Al_Cu substitutional defect at the Σ5(210)[001] STGB in fcc Cu, one Al atom per 0.14 nm² of boundary, pulled along its normal at 0 K with the lateral lattice held, 30-site bicrystal 3.6 Å across at its narrowest with boundaries 12 Å apart by DFT-r2SCAN -> mean lateral stress at maximum σ$_n$, tensile stresses positive 14.0 GPa, shear stress on the boundary plane at the highest normal stress 0.0 GPa